Calculated properties

Compound	Method	Remark	Log10 of the forward rate constant in s⁻¹ (200 °C, per site at unit coverages)	Log10 of the forward rate constant in s⁻¹ (300 °C, per site at unit coverages)	Log10 of the forward rate constant in s⁻¹ (400 °C, per site at unit coverages)	Log10 of the backward rate constant in s⁻¹ (300 °C, per site at unit coverages)
reaction Mo(Cp)* + H* → Mo* + CpH* on Mo(321)	harmonic transition-state theory on optB88-vdW//rev-vdW-DF2	the same calculation in rev-vdW-DF2 missed its lab check on barriers; the saddle is only one stage's, and another may be higher; DFT didn't follow the whole path	-4.5	-1.3	0.9	6.4